First-principles data

When Rh(cyclo[CH2CH2CHCHCH2CHCHCH])Cp adsorbed on Rh(111) is calculated with r2SCAN+rVV10//rev-vdW-DF2 (remark: the same calculation in rev-vdW-DF2 missed its lab check; a bond is so stretched that an adsorbate may be little more than its pieces; the slab's lower magnetic state isn't used), the formation energy (against Rh(s), CH4(g) and H2(g)) is 12.50 eV.
When the reaction O-H* + HfCpCl3 → O-Hf(C5H5)Cl2* + HCl (HfCpCl3 = trichloro(cyclopentadienyl)hafnium) at a full inhibitor layer of acetic acid (bound by AcOH + OH* → C2H3O2* + H2O; 3.4 per nm²) on a-SiO2 (4.1 OH/nm²) (1.45 nm² cell, gas at 10 Pa) is calculated with transition-state theory on ωB97M-V//r2SCAN+rVV10 (remark: not checked against measurements; an unconfirmed saddle; one patch of a glass that a learned potential made; the separated products may be too high; the slab has a lower form; with estimated vibrations), the log10 of the net rate per site in s⁻¹, ignoring competing reactions (150 °C) is -7.7, the log10 of the net rate per site in s⁻¹, ignoring competing reactions (250 °C) is -6.7 and the log10 of the net rate per site in s⁻¹, ignoring competing reactions (350 °C) is -6.0.
We ran r2SCAN+rVV10 on the reaction NH2* + H2S → SH* + NH3 (surface group's replacement) on GaN (10-10) surface, NH2:Ga = 1:1 and H:N = 1:1 in the top layer, NH2 on Ga and H on N (0.99 nm² cell) (remark: the saddle covers only a later part of the step) and found that its Bader charge of the reacting Ga atom at the transition state is 1.65 e, its Bader charge of the reacting N atom at the transition state is -1.12 e, its Bader charge of the reacting S atom at the transition state is -0.52 e and its Bader charge of the reacting H atom at the transition state is 0.40 e.
We ran DFT-r2SCAN on an O atom (neighbours Zn at 1.91 Å (which has 3 O), Ga at 1.91 Å (3 O), Zn at 1.92 Å (4 O), Zn at 2.11 Å (4 O); 2.74 Å from the defect) at an O vacancy (charge 0; the missing O was bonded to 1 In, 1 Ga and 1 Zn; nearest metals In at 1.4 Å, Ga at 1.4 Å, Zn at 2.6 Å, Zn at 3.4 Å and Zn at 3.5 Å) in low-density amorphous structure of InGaZnO4 at 5.24 grams per cubic centimetre (remark: not checked against measurements; a learned potential made the glass; with the core hole its sign may differ) and found that its initial-state O 1s binding-energy shift (relative to its element's mean in the defect-free film) is 0.64 eV and its initial-state O 1s binding-energy shift (relative to the same atom without the defect) is 0.53 eV.
When interstitial oxygen in amorphous indium zinc oxide (In:Zn = 1:1) (at a site where it rests at charge 0 as a peroxide ion, with O bonded to Zn at 2.02 Å, In at 2.24 Å, and O bonded to In at 2.19 Å, In at 2.32 Å) is calculated with DD-PBE0 (remark: a learned potential made the glass; not checked against measurements, and a related check on crystals missed; one site in one model; includes a lasting rearrangement of the glass), the transition level below conduction band (0/-2) is 0.67 eV and the transition level above valence band (0/-2) is 1.88 eV.
We ran DFT-r2SCAN on Al on Hf's site in monoclinic HfO2 (space group P21/c) (charge -1) and found that its distance from Al to O (the 7th nearest O) is 2.77 Å and its stretching force constant between Al and O (the 7th nearest O) is -1.8 eV/Å².
We ran r2SCAN on HSE06 geometries on a complex of the C self-interstitial and an O interstitial (C_i–O_i) in 4H-silicon carbide (space group P63mc, hexagonal) (4H polytype, charge +1, spin 1/2, about Cs symmetry, nucleus: Si with 4 C at 1.85 to 1.89 Å, 2.46 Å from the atom with the most spin, mean of 2 alike) (remark: the isotropic part lacks core polarization) and found that its isotropic ²⁹Si hyperfine coupling a is -39.5 MHz and its axial ²⁹Si hyperfine coupling b (A∥ = a + 2b) is -4.18 MHz.
When the gas-phase ion-pair formation e⁻ + TaFCl → TaCl⁺ + F⁻ + e⁻ is calculated with CCSD(T)//ωB97X-D3(BJ) (remark: not checked against measurements; a ground state's spin is unsure), the thermochemical threshold energy at 0 K is 10.78 eV.